## Sr₁₉Al₉N₉ (space group C2/m, No. 12)
r2SCAN+rVV10 results
shear modulus: 19 GPa
Young's modulus: 48 GPa